First-principles data

crystal & system & method & remark & excess normal force per unit width per face along the 5.71 Å cell edge (positive in tension) [N/m] & excess stress per surface transverse to the 5.71 Å cell edge (positive values tensile) [N/m] & absolute excess shear stress per surface along the 5.71 Å lattice vector [N/m] \\
\hline
free-standing HfO2 slab (parent phase: non-polar orthorhombic Pbcn, orientation: (101), cation layers: 3) & hkl relative to a 4.9 Å × 5.7 Å × 5.2 Å cell, unpassivated & r2SCAN+rVV10 & not checked against measurements; the film left that phase as it relaxed, and what it became depends on the search & 1.63 & 5.70 & 0.07 \\